Simulation summary

With r2SCAN, we obtain for an interstitial Cl atom in LuAM (Lu$_{4}$Al$_{2}$O$_{9}$) a ΔV on adding one Cl atom of 8.7 Å3 and a net spin moment change of the simulation cell after inserting one chlorine atom of 1 Bohr magnetons.
With r2SCAN, we obtain for the (010) columbite-type MgV$_{2}$O$_{6}$ surface an ionization energy of 8.4 eV.
Calculations on Ca$_{3}$Ru$_{2}$O$_{7}$ [Cmc2$_{1}$] (metal: Ca) with r2SCAN yield a cathodic limit vs. Ca of 2.23 V, a theoretical Ca capacity of the first reduction plateau of 494 mAh/g, an oxidative stability limit versus calcium of 2.57 V and a theoretical Ca capacity of the first oxidation plateau of 74 mAh/g.
With the study of a defect (r2SCAN+rVV10, against HSE06's band edges), we obtain for interstitial P in cinnabar (HgS) [P3221] a defect formation enthalpy at mid-gap E$_{F}$ under the growth conditions most favourable to the defect of 1.74 eV and a ΔE$_{f}$ of the interstitial (E$_{F}$ at mid-gap, μ of the pure element) of 1.74 eV.